{"compound": "MoPdSi2", "space_group": "P21", "method": "PBE", "remark": "doubtful: it includes the strain energy of another functional's geometry", "enthalpy of formation [eV atom⁻¹]": -0.37}
{"compound": "SrPbZrTiO₆", "space_group": "Pmm2, no. 25", "method": "PBE", "remark": "doubtful: it includes the strain energy of another functional's geometry", "enthalpy of formation [eV atom⁻¹]": -2.79}
{"compound": "TiSiC₂", "space_group": "P3m1, no. 156", "method": "PBEsol", "enthalpy of formation [eV atom⁻¹]": -0.13}
{"compound": "Sn₃SO₆", "space_group": "P2₁/m, no. 11", "method": "PBEsol", "remark": "doubtful: it includes the strain energy of another functional's geometry", "enthalpy of formation [eV atom⁻¹]": -1.38}
{"compound": "MgIn₂GeO₆", "space_group": "P4/mmm, no. 123", "method": "MACE-MPA-0 (machine-learned potential)", "enthalpy of formation [eV atom⁻¹]": -1.44}
{"compound": "Hf₃VO₈", "space_group": "Amm2, no. 38", "method": "PBE", "enthalpy of formation [eV atom⁻¹]": -3.13}
{"compound": "LiCo₂Sn", "space_group": "Fm-3m, no. 225", "method": "PBEsol", "enthalpy of formation [eV atom⁻¹]": -0.04}
{"compound": "TlGaPAs", "space_group": "R3m, no. 160", "method": "PET-MAD-S 1.6 (machine-learned potential)", "enthalpy of formation [eV atom⁻¹]": -0.11}
{"compound": "Ca₂Mg₄AsBi₃", "space_group": "Cm, no. 8", "method": "PBE+D3(BJ)", "remark": "doubtful: it includes the strain energy of another functional's geometry", "enthalpy of formation [eV atom⁻¹]": -0.63}
{"compound": "PbSc2B2O7", "space_group": "R32", "method": "MACE-MPA-0 (machine-learned potential)", "enthalpy of formation [eV atom⁻¹]": -2.77}
{"compound": "W₂MoTi₃Si₃", "space_group": "I4mm, no. 107", "method": "optB88-vdW", "remark": "doubtful: it includes the strain energy of another functional's geometry", "enthalpy of formation [eV atom⁻¹]": -0.15}
{"compound": "TaVS8", "space_group": "P422", "method": "PET-OMat-S (machine-learned potential)", "enthalpy of formation [eV atom⁻¹]": -0.48}
{"compound": "gadolinium scandium oxide", "space_group": "Pmm2, no. 25", "method": "MACE-MPA-0 (machine-learned potential)", "enthalpy of formation [eV atom⁻¹]": -3.37}
{"compound": "HfZrGe₂O₈", "space_group": "P-4m2, no. 115", "method": "MACE-MPA-0 (machine-learned potential)", "enthalpy of formation [eV atom⁻¹]": -2.47}
{"compound": "Li₂LaNdO₄", "space_group": "I-4m2, no. 119", "method": "PBEsol", "enthalpy of formation [eV atom⁻¹]": -2.75}
{"compound": "WPCl", "space_group": "P-6m2, no. 187", "method": "LDA", "remark": "doubtful: it includes the strain energy of another functional's geometry", "enthalpy of formation [eV atom⁻¹]": -0.20}